Computed values

## In5HgY6 (space group Cmmm)
MACE-MPA-0 (machine-learned potential) results
lowest zone-centre optic mode frequency (negative when imaginary): 29.11 cm^-1

## GaZn3Sr4 (space group Pmm2)
PBEsol results
DOS within ~0.2 eV of EF: 0.877 states/eV per atom
Voigt–Reuss–Hill shear modulus: 12.07 GPa
polycrystalline Young's modulus (Hill): 31.73 GPa
ν (Hill average): 0.314
polycrystalline longitudinal sound velocity: 3.234 km/s
polycrystalline transverse sound velocity: 1.682 km/s

## Mg2V2O7 (space group P-1), +1% uniaxial strain along [010], other dimensions held
HSE06 results
computed lowest direct band-gap energy E_dir: 4.617 eV
harmonic average of the effective mass of holes over crystal directions: 3.267 m₀
strain energy per atom: 0.516 meV atom⁻¹
uniaxial stress (+ tensile, − compressive): 1.352 GPa

## Ag2YbLiP2 (space group P-3m1)
r2SCAN+rVV10 results
atomic volume: 17.2 Å^3/atom